Calculated properties

r²SCAN predicts that Cu$_{4}$Au$_{3}$Ge [P4/mmm] has an average interband dielectric loss factor ε″ over the 800–2500 nm band of 53.